DFT results

formula; space group; functional; result
Ca2PtZn; P21/m; r²SCAN; "avg. Bader vol. (Ca) 15.4 Å3; avg. Bader vol. (Pt) 38.5 Å3; avg. Bader vol. (Zn) 28.1 Å3"
CeMo2Si2C; P4/mmm; r²SCAN; "avg. Bader vol. (Ce) 19.3 Å3; avg. Bader vol. (Mo) 14.8 Å3; avg. Bader vol. (Si) 17.8 Å3; avg. Bader vol. (C) 10.7 Å3"
Ba2GaSbO6; Fm-3m, cubic; r²SCAN; "avg. Bader vol. (Ba) 20.4 Å3; avg. Bader vol. (Ga) 7.2 Å3; avg. Bader vol. (Sb) 8.8 Å3; avg. Bader vol. (O) 12.3 Å3"
K2RhOs3O12; R-3m, rhombohedral; r²SCAN; "avg. Bader vol. (K) 23.4 Å3; avg. Bader vol. (Rh) 11.2 Å3; avg. Bader vol. (Os) 9.7 Å3; avg. Bader vol. (O) 13.9 Å3"
Ti4Fe8GeSi3; R-3m, rhombohedral; r²SCAN; "avg. Bader vol. (Ti) 8.5 Å3; avg. Bader vol. (Fe) 12.1 Å3; avg. Bader vol. (Ge) 13.8 Å3; avg. Bader vol. (Si) 12.6 Å3"
LaCu13; Fm-3c; r²SCAN; "avg. Bader vol. (La) 21.7 Å3; avg. Bader vol. (Cu) 12.9 Å3"
Nb5W4Al; P4/mmm, tetragonal; r²SCAN; "avg. Bader vol. (Nb) 15.1 Å3; avg. Bader vol. (W) 19.7 Å3; avg. Bader vol. (Al) 14.2 Å3"
RbLiWS4; P2_1/m, monoclinic; r2SCAN+rVV10; "avg. Bader vol. (Rb) 28.4 Å3; avg. Bader vol. (Li) 3.9 Å3; avg. Bader vol. (W) 15.0 Å3; avg. Bader vol. (S) 34.6 Å3"
LaY2S4; Cmcm; r²SCAN; "avg. Bader vol. (La) 21.7 Å3; avg. Bader vol. (Y) 14.7 Å3; avg. Bader vol. (S) 29.3 Å3"
YRhTe; F-43m, cubic; r²SCAN; "avg. Bader vol. (Y) 15.6 Å3; avg. Bader vol. (Rh) 22.3 Å3; avg. Bader vol. (Te) 30.9 Å3"
PdGa2Br8; C2/m, monoclinic; r2SCAN+rVV10; "avg. Bader vol. (Pd) 18.8 Å3; avg. Bader vol. (Ga) 12.8 Å3; avg. Bader vol. (Br) 36.8 Å3"
Sc2Hf2O7; C2/m, monoclinic; r²SCAN; "avg. Bader vol. (Sc) 9.2 Å3; avg. Bader vol. (Hf) 11.4 Å3; avg. Bader vol. (O) 16.9 Å3"
Zr4Co2Zn5; P2/m, monoclinic; r²SCAN; "avg. Bader vol. (Zr) 15.4 Å3; avg. Bader vol. (Co) 16.2 Å3; avg. Bader vol. (Zn) 18.8 Å3"
Rb3U3ZrS8; R-3m, rhombohedral; r2SCAN+rVV10; "avg. Bader vol. (Rb) 27.7 Å3; avg. Bader vol. (U) 21.0 Å3; avg. Bader vol. (Zr) 13.4 Å3; avg. Bader vol. (S) 31.8 Å3"
ZrPdAs; P-62m; r²SCAN; "avg. Bader vol. (Zr) 14.5 Å3; avg. Bader vol. (Pd) 18.0 Å3; avg. Bader vol. (As) 19.3 Å3"
La6MgAl5; Cmmm, orthorhombic; r²SCAN; "avg. Bader vol. (La) 26.3 Å3; avg. Bader vol. (Mg) 19.5 Å3; avg. Bader vol. (Al) 32.4 Å3"
Y2W2Si2C; C2/m, monoclinic; r²SCAN; "avg. Bader vol. (Y) 14.9 Å3; avg. Bader vol. (W) 18.5 Å3; avg. Bader vol. (Si) 20.9 Å3; avg. Bader vol. (C) 14.5 Å3"
Sb6O13; P2_1/m, monoclinic; r²SCAN; "avg. Bader vol. (Sb) 12.0 Å3; avg. Bader vol. (O) 14.3 Å3"
Mg4Co2In5; P2/m, monoclinic; r²SCAN; "avg. Bader vol. (Mg) 6.6 Å3; avg. Bader vol. (Co) 22.8 Å3; avg. Bader vol. (In) 30.1 Å3"
HfMn4P2; P4_2/mnm, tetragonal; r²SCAN; "avg. Bader vol. (Hf) 13.4 Å3; avg. Bader vol. (Mn) 10.9 Å3; avg. Bader vol. (P) 16.6 Å3"
MnNi15Sb4; P4/mmm, tetragonal; r²SCAN; "avg. Bader vol. (Mn) 10.3 Å3; avg. Bader vol. (Ni) 11.4 Å3; avg. Bader vol. (Sb) 16.2 Å3"
CoTa2O6; P321; r2SCAN+U; "avg. Bader vol. (Co) 8.8 Å3; avg. Bader vol. (Ta) 9.1 Å3; avg. Bader vol. (O) 12.2 Å3"
BaPtInSn2; Imm2, orthorhombic; r²SCAN; "avg. Bader vol. (Ba) 27.4 Å3; avg. Bader vol. (Pt) 28.5 Å3; avg. Bader vol. (In) 23.9 Å3; avg. Bader vol. (Sn) 27.9 Å3"
La8RhAl2; Immm; r²SCAN; "avg. Bader vol. (La) 28.6 Å3; avg. Bader vol. (Rh) 32.3 Å3; avg. Bader vol. (Al) 34.4 Å3"
Cd2PdCl6; C2/c, monoclinic; r2SCAN+rVV10; "avg. Bader vol. (Cd) 17.3 Å3; avg. Bader vol. (Pd) 20.8 Å3; avg. Bader vol. (Cl) 29.3 Å3"
MnGaAlSe4; I-4, tetragonal; r2SCAN+rVV10; "avg. Bader vol. (Mn) 15.2 Å3; avg. Bader vol. (Ga) 14.4 Å3; avg. Bader vol. (Al) 6.3 Å3; avg. Bader vol. (Se) 34.1 Å3"
RbMgVCl6; C2, monoclinic; r2SCAN+U+rVV10; "avg. Bader vol. (Rb) 28.5 Å3; avg. Bader vol. (Mg) 5.4 Å3; avg. Bader vol. (V) 9.3 Å3; avg. Bader vol. (Cl) 31.5 Å3"
Rb2BiF5; Pnma, orthorhombic; r²SCAN; "avg. Bader vol. (Rb) 24.7 Å3; avg. Bader vol. (Bi) 17.1 Å3; avg. Bader vol. (F) 16.4 Å3"
Ta6W5Al; Immm; r²SCAN; "avg. Bader vol. (Ta) 15.3 Å3; avg. Bader vol. (W) 19.5 Å3; avg. Bader vol. (Al) 12.6 Å3"
Tl5S2Br; I4/mcm, tetragonal; r2SCAN+rVV10; "avg. Bader vol. (Tl) 28.4 Å3; avg. Bader vol. (S) 27.2 Å3; avg. Bader vol. (Br) 32.7 Å3"
Cr3V(PO4)6; P1, triclinic; r2SCAN+U; "avg. Bader vol. (Cr) 6.5 Å3; avg. Bader vol. (V) 6.0 Å3; avg. Bader vol. (P) 2.8 Å3; avg. Bader vol. (O) 15.1 Å3"
Ca2Rh12Ge7; P-6, hexagonal; r²SCAN; "avg. Bader vol. (Ca) 12.8 Å3; avg. Bader vol. (Rh) 17.1 Å3; avg. Bader vol. (Ge) 13.8 Å3"